Simulation summary

| crystal | space group | case | method | result |
|---|---|---|---|---|
| NbSe2 | - | two-dimensional (2D) nanosheet, two monolayers stacked with a 180° twist, selenium over hollow sites | rev-vdW-DF2 | electron work function 5.77 eV |
| Fe2Pt3PdNi2 | Pmm2 | - | SevenNet-0 (machine-learned potential) | ΔE_f -0.09 eV atom⁻¹ |
| Co2NiPtGe2Si2 | P4mm | superlattice with 2/2 periodicity | PET-OMat-S (machine-learned potential) | Hill shear modulus 55.99 GPa; Young's modulus E in the Hill approximation 151.2 GPa; elastic constant C11 188.3 GPa; elastic constant C12 166.0 GPa; elastic constant C13 125.6 GPa; elastic constant C33 316.5 GPa |
| FeNiB2 | Amm2 | - | DFT (LDA) | magnetization M 0.11 μB/atom |